Computed values

Q: What does DFT (PBEsol) give for decohesion at a (0001) layer of magnesium atoms substituting for cobalt in Co (space group P6$_3$/mmc) (4.78 Mg per nm² or 1 per 4 primitive cells of the plane, neutral cell, cut between atomic planes 1.98 Å apart, with Mg on the relaxed surface after cleaving)?
A: The Bader charge on Mg is 1.36 e, the closest Mg-Co contact is 2.627 Å, the vertical position of Mg with respect to the outermost host atom (positive outward) is 0.93 Å and the μ(Mg) is 0.04 Bohr magnetons.